DFT results

According to r2SCAN, C on O's site near the interface of amorphous Al2O3 on amorphous InGaZn4O7 (6.6 Å into the amorphous InGaZn4O7 from interface 1) (remark: one site in one model; one charge is only metastable; includes a wider rearrangement of the stack; the same calculation in HSE06 missed its lab check) has a +2/+1 CTL referenced to the VBM of amorphous InGaZn4O7 of 2.61 eV.